## BaAg4O3 [P-6c2]
DFT (r2SCAN) results
density: 7.53 g/cc
energy above the convex hull of competing phases: 79 meV/atom
atomisation energy per atom: 3.55 eV per atom

## GdBaTe₂ [P6₃/mmc]
DFT (r2SCAN) results
remark: the magnetic order is undecided
magnetic moment per atom: 0.0 μ_B/atom

## VNbO₅ [P4₂/m]
DFT (r2SCAN) results
density: 4.39 g/cc
energy above the convex hull of competing phases: 171 meV/atom
atomisation energy per atom: 6.16 eV per atom

## CaPbAs₂O₈ [I4̄m2]
DFT (r2SCAN) results
magnetic moment per atom: 0.0 μ_B/atom

## Sn₂O [P2₁/c]
r²SCAN+rVV10 results
atomic volume: 21 Å^3/atom

## Bi₈Rh₃Co [P1], double counting: fixed, bands: r2scan, kelvin: 600
r²SCAN+DMFT at 600 K with a fixed double counting results
magnetic-ion contribution to the states at the poorer edge of the DMFT gap (0 if there is no gap or a wide band sets it): 0.00 %

## NbLaF₇ [P1]
r²SCAN+rVV10 results
density: 5.10 g/cc
energy above the convex hull of competing phases: 26 meV/atom
atomisation energy per atom: 5.73 eV per atom

## Ga₂SiTe₅ [P2₁]
r²SCAN+rVV10 results
atomic volume: 32 Å^3/atom

## Si₅C₂F₁₂ [P4̄3m]
G0W0@r²SCAN results
calculated Eg^dir (G0W0+SOC): 10.26 eV
lowest direct bandgap relative to the fundamental bandgap (one-shot GW with spin-orbit interaction): 0.00 eV

## GeRuSiO6 [P21]
DFT (r2SCAN) results
atomic volume: 11 Å^3/atom

## spinel V₂CuS₄ (100)
r²SCAN+rVV10 results
surface energy: 0.7 J m-2

## Sn₂CrHf [P4/nmm]
DFT (r2SCAN) results
density: 9.37 g/cc
energy above the convex hull of competing phases: 31 meV/atom
atomisation energy per atom: 4.26 eV per atom
density of states at the Fermi energy: 0.34 per eV per atom

## Gd4O5 [C2/m]
DFT (r2SCAN) results
remark: the magnetic order is undecided
largest atom-resolved magnetic moment: 6.87 Bohr magnetons
μ_0M_s: 0.00 T
energetic preference for ferromagnetism over the lowest-lying alternative ordering: -20 meV per magnetic atom

## Pb₂SbF [R3̄m]
HSE06 with spin-orbit coupling results
HSE06 energy gap without minus with spin-orbit interaction: 0.00 eV
band gap calculated using HSE06 without spin–orbit coupling: 0.00 eV

## Cu₃YO₆ [P3̄m1]
DFT (r2SCAN) results
magnetic moment per atom: 0.0 μ_B/atom

## Nb2O3 [R-3], element: Li
DFT (r2SCAN) results
theoretical specific capacity for lithium insertion: 165 mAh/g